First-principles data

optB88-vdW gives alpha-GeTe [R3m] an elastic constant C33 of 36.4 GPa, an elastic constant C44 of 26.9 GPa and an elastic constant C66 of 34.0 GPa.
r²SCAN+SOC gives MnNa3As2 [Ibam] an orbital moments (spins along c, Mn) of 0.021 μB, an orbital moments (spins along c, As) of 0.020 μB, an orbital moments (spins along a, Mn) of 0.021 μB and an orbital moments (spins along a, As) of 0.011 μB.
r²SCAN+rVV10 gives HgPbSrCl6 [P-31c] a field gradient Vzz (Hg) of 0.072 ×10²¹ V/m², a field gradient's asymmetry (Hg) of 0.00, a quadrupole coupling size (Hg) of 0.671 MHz and a highest NQR line (Hg) of 0.335 MHz.
DD-RSH-CAM gives substitutional vanadium on the In site in In2AgSbTe2 [Cmc21] a transition level above valence band (0/-1) of 0.19 eV and a transition level below conduction band (0/-1) of 0.36 eV.
r²SCAN with HSE06 band edges predicts that Mn_Pd in PdSe [P42/mbc] (site 8h at 0.23 0.36 0, in the growth that favours it most) (remark: further charges may be stable) has a formation energy with Fermi level in mid gap of 0.29 eV.
r2SCAN gives Pt2FeMn [Cmmm] a field gradient Vzz (Pt) of 9.57 ×10²¹ V/m² and a field gradient's asymmetry (Pt) of 0.10.
r²SCAN+SOC predicts that Al2Fe4C [I41/amd] has an orbital moments (spins along c, C) of 0.003 μB and an orbital moments (spins along b, C) of -0.003 μB.
r2SCAN predicts that Al4AuLaSi2 [R-3m] has a field gradient Vzz (Au) of 6.38 ×10²¹ V/m² and a field gradient's asymmetry (Au) of 0.00.
r²SCAN with HSE06 band edges gives In_Sr in In2Sr2O5 [C2/m] (in the growth that favours it most) (remark: further charges may be stable) a formation energy with Fermi level in mid gap of -0.11 eV.
r2SCAN predicts that AuMg3 [P63/mmc] has a field gradient Vzz (Au) of -6.51 ×10²¹ V/m², a field gradient's asymmetry (Au) of 0.00, a quadrupole coupling size (Au) of 86.2 MHz and a highest NQR line (Au) of 43.1 MHz.
r2SCAN predicts that LaIrGe [P213] has a quadrupole coupling size (Ir) of 606 MHz and a highest NQR line (Ir) of 303 MHz.
r²SCAN with HSE06 band edges predicts that Ca_i in Pt3Ca2O8 [R-3m] (in equilibrium with the phases into which the crystal would decompose) (remark: further charges may be stable) has a formation energy with Fermi level at valence band top (charge +2) of 1.12 eV.